Calculated properties

formula, symmetry, system, functional, remark, result
an O vacancy in amorphous InGaZnO4 (cooled at 270 K/ps), -, -, HSE06 (relaxed in HSE06), a learned potential made the glass; not checked against measurements, "standard deviation over sites of the lowest single-hop barrier (charge +2, the vacancy moves) 0.27 eV"
CH2CN adsorbed on Al/Cu-terminated η2-CuAl(001) (axes b < c < a), -, -, rev-vdW-DF2, -, net Bader charge on the adsorbate -0.89 e; work function change on adsorption (one adsorbate per 1.23 nm²) -0.18 eV; highest harmonic wavenumber of the adsorbate 3053 cm-1
"HCHO* → CH2* + O*, Ru(0001), 1.9 chd nm⁻² precoverage", -, "1.59 nm² cell, chd: 1,3-cyclohexadiene", harmonic transition-state theory on rev-vdW-DF2, this method missed its lab check on clean surfaces' barriers, "log10 of the forward rate constant in s⁻¹ (200 °C) 4.6; log10 of the forward rate constant in s⁻¹ (300 °C) 6.1; log10 of the forward rate constant in s⁻¹ (400 °C) 7.2; log10 of the backward rate constant in s⁻¹ (300 °C, per site at unit coverages) -4.4"
second transition state in the aqueous cleavage of the Si-Si bond of SiF3-SiH3 (a cluster model of silicon) by water (helped by NH3), -, "3 further explicit waters, etchant at 1 mol/L, associative path; at this point: Si-Si breaks", B3LYP-D4/C-PCM, -, Si-Si distance (bond to the leaving group) 3.353 Å; magnitude of the imaginary frequency 119 cm-1
amorphous GeSe network, -, "reaction Ge-Ge + H2O → Ge-OH + H-Ge of one molecule with one Ge-Ge bond, at a 2.56 Å bond chosen as representative, where the Ge under attack is bound to 1 Se and 2 Ge and the departing Ge to 1 Se and 3 Ge, the latter's back bonds at 98°, 128° and 132° to the bond", r2SCAN+rVV10, a learned potential made the glass; the attacked bond doesn't fully break; includes a lasting rearrangement of the glass, zero-point correction to the transition-state energy (relative to the free gas and the empty glass) -0.07 eV; zero-point correction to the reaction energy (from the free gas and the empty glass) -0.02 eV
α-cristobalite SiO2(101) with 4.9 single silanols per nm², -, "O atom (in C4H10GaO3; bonded to H and O; donating an H bond to O) of the adsorbed product of the step O-GaEt2* + O3 → O-GaEt(CH2CH2-OOOH)* (earlier: GaEt3 binds at O-H and loses Et as C2H6), coverage 0.61 per nm²", r2SCAN ΔSCF on r2SCAN+rVV10 geometries, "its lab check passed, but had no case like this; the product may have lower forms", initial-state part of the O 1s shift (relative to the substrate's own line) 1.02 eV
a-GaZnO (Ga:Zn = 1:2), -, "Zn atom (with a share of the trapped electrons; neighbours O at 2.03, 2.16 and 2.42 Å; nearest metal Zn at 2.44 Å; 2.08 Å from the defect) at an O vacancy holding one H (charge -1; as H on metal; the missing O was bonded to 1 Ga and 3 Zn; nearest metals Ga at 1.8 Å, Zn at 2.1 Å, Zn at 2.2 Å, Zn at 2.8 Å and Zn at 3.2 Å)", HSE06 on r2SCAN geometries, "such values missed their lab check; a learned potential made the glass; metals trap two of the electrons, and in HSE06 such forms are almost never as stable as charge +1; the sign means little, as η is near 1", quadrupole coupling C_Q of ⁶⁷Zn -34.9 MHz; field-gradient asymmetry η 0.98
reaction Cu(hfac)(vtms)(g) + 8/3 NH3(g) → Cu(s) + vtms(g) + 3/2 C2H2(g) + 2 CO(g) + 4/3 N2(g) + 6 HF(g), -, "hfac: hexafluoroacetylacetonate, vtms: vinyltrimethylsilane, SiC5H12", ωB97M-V with measured sublimation enthalpies, this method missed its lab check, reaction enthalpy at 298 K 2.96 eV
interstitial H near the interface of ZrO2/SiO2 on Si(001), -, "1.4 Å into the amorphous SiO2 from interface 2, the first interface of SiO2 with ZrO2, bonded to 1 O at charge +1, bonded to 3 Zr at charge -1", HISS, one site in one model; its depth differs with its charge; the same calculation in HSE06 missed its lab check, transition level above valence band of Si (+1/-1) 1.16 eV
baddeleyite-type hafnium oxide, -, "yttrium–lithium complex (Y_Hf–Li_i), charge +1, spin 1/2, about C1 symmetry, nucleus: Hf with 7 O at 2.04 to 2.20 Å, 2.1 Å from the atom with the most spin", HSE06, "a lower, rearranged state exists", net spin on the atom (in its Voronoi cell) -0.017 electrons; net s spin on the atom (in its PAW sphere) -0.001 electrons; net p spin on the atom (in its PAW sphere) -0.001 electrons; net d spin on the atom (in its PAW sphere) -0.017 electrons
4H-silicon carbide, -, "magnesium–hydrogen complex (Mg_Si–H_i), at the k site of Si, total magnetic moment 1 μ_B for q = 0 and 0 μ_B for q = -1", r2SCAN, -, mass-weighted displacement ΔQ between the charge states (0/-1) 0.58 amu^½ Å; largest displacement of an atom between the charge states (0/-1) 0.05 Å
short-circuited Ru(0001)/Pca2_1-HfO2(111)/Ru(0001) heterostructure, -, "6 cation planes thick, hcp Ru strained to fit the film, abrupt single-domain model, polarization counted from cubic fluorite, with 1/2 H added for each outermost cation at its top interface, polarized toward the top interface", HSE06 band edges on the r2SCAN+rVV10 line-up, this method missed its lab check, electron barrier (interface that the polarization points away from) 2.53 eV; electron barrier (interface that the polarization points toward) 2.64 eV; hole barrier (interface that the polarization points away from) 3.61 eV; hole barrier (interface that the polarization points toward) 3.49 eV
SiO2 film on the Si(110) substrate, -, Si atom (bonded to 3 Si at 2.33 to 2.38 Å; 2.1 Å from the defect's centre; 3.0 Å into the Si from the interface) at a Si vacancy (charge -2; 2.9 Å into the Si from the interface) in a stack, HSE06, one small model of the interface, intrinsic-atomic-orbital (IAO) charge of Si (ground state) -0.25 e
orthorhombic zirconium disilicide, Cmcm, "diffusion of interstitial niobium, unit cell chosen so that c < a < b", r2SCAN, -, Bader charge of Nb (in the lowest state) 0.18 e; magnetic moment of Nb (in the lowest state) 0 μB; relaxation volume (in the lowest state) 29.3 Å³; shortest Nb-Si distance (in the lowest state) 2.38 Å; shortest Nb-Zr distance (in the lowest state) 2.89 Å
amorphous As2Se3 network, -, one NO molecule, r2SCAN on r2SCAN+rVV10 geometries, not checked against measurements; a learned potential made the glass; the search can miss sites where the gas takes an electron or reacts, "solution energy at the lowest site (from the free gas, negative if bound, median over 5 cells) -0.10 eV"
N on O's site near the interface of amorphous HfO2 on amorphous InGa3Zn2O8, -, 0.6 Å into the amorphous InGa3Zn2O8 from interface 1, r2SCAN, one site in one model; shallow levels aren't counted; includes a wider rearrangement of the stack; a more oxidized form may be more stable, stable charge with the Fermi level at the VBM of amorphous InGa3Zn2O8 5 e; stable charge with the Fermi level at the CBM of amorphous InGa3Zn2O8 2 e
[Fe(C6H5O7)(OH)(H2O)2]²⁻(aq), -, "octahedral, quintet, ligand bound by 1 alcohol OH and 2 carboxyl O, protonated at coordinated alcohol O; ligand, in any protonation state: citrate", B3LYP-D4/C-PCM with 12 explicit outer waters, -, mean bond length from Fe to the ligand's carboxyl O 2.149 Å; mean bond length from Fe to the ligand's alcohol OH 2.239 Å; mean bond length from Fe to hydroxide 1.995 Å; mean bond length from Fe to water 2.220 Å; number of hydrogen bonds donated to the outer waters 5; number of hydrogen bonds accepted from the outer waters 13
gaseous SiI, -, name: iodosilylidyne radical, binary-encounter-Bethe (BEB) theory on G0W0 levels//ωB97X-D3(BJ), not checked against measurements, "electron-impact ionization rate coefficient (Maxwellian electrons, kT = 2 eV) 9.3e-16 m³/s; electron-impact ionization rate coefficient (Maxwellian electrons, kT = 3 eV) 5.3e-15 m³/s; electron-impact ionization rate coefficient (Maxwellian electrons, kT = 5 eV) 2.6e-14 m³/s; electron-impact ionization rate coefficient (Maxwellian electrons, kT = 10 eV) 9.9e-14 m³/s"
clean Ir(111), -, "band of the symmetric C-H stretch of CH3 bonded to C (one mode per cell) at the reacting site before the step Et* + H* → C2H6 (earlier: C2H6 dissociates at a bond to H), simulation cell of 1.0 nm²", PBEsol, -, mean length of the stretching bonds 1.112 Å
"surface reaction CH2CH_ads → CH2_ads + CH_ads on NiAl(100), Al termination", -, -, harmonic transition-state theory on r2SCAN+rVV10//rev-vdW-DF2, "the same calculation in rev-vdW-DF2 missed its lab check on barriers; only an estimate, as no saddle converged", "log10 of the forward rate constant in s⁻¹ (200 °C) -1.6; log10 of the forward rate constant in s⁻¹ (300 °C) 0.9; log10 of the forward rate constant in s⁻¹ (400 °C) 2.7; log10 of the backward rate constant in s⁻¹ (300 °C, per site at unit coverages) -3.7"
O dangling bond (backed by one Si) near the interface of amorphous SiO2 on monolayer MoS2, -, "in the amorphous SiO2, 0.8 Å away from interface 2", HISS, one site in one model; shallow levels aren't counted; includes a wider rearrangement of the stack, stable charge with the Fermi level at the VBM of monolayer MoS2 1 e; stable charge with the Fermi level at the CBM of monolayer MoS2 -1 e
short-circuited W(110)/Pca2_1-Hf0.5Zr0.5O2(001)/W(110) heterostructure, -, "8 cation planes thick, ordered alloy, bcc W strained to fit the film, abrupt single-domain model, polarization counted from cubic fluorite, with Mo in place of all the outermost cations and 1 O added for each outermost cation at its top interface, polarized away from the top interface", RPBE on r2SCAN+rVV10 geometries, not checked against measurements; sensitive to spin, out-of-plane electric field in the film (negative if it opposes the polarization) -0.9 MV/cm
cubic nickel, Fm-3m, "close-packed A-step edge (square microfacet) on the (111) face, obtained from the unreconstructed stepped (335) surface with single-layer steps and 7.8 Å terraces", LDA on rescaled PBEsol geometries, such dipoles came out smaller than the few measured ones, step dipole moment per period (positive if it lowers the work function) 0.125 D
perovskite SrZrO3 with 1 Bi for Sr and 1 K for Sr in 8 formula units, -, "lowest arrangement found, stress-free, space group P1, pseudocubic axes a ≤ b ≤ c", PBEsol, not checked against measurements; functionals give different space groups; includes local shifts around the defects, mean polar displacement of Zr along a 0.019 Å; mean polar displacement of Zr along b 0.018 Å; mean polar displacement of Zr along c 0.022 Å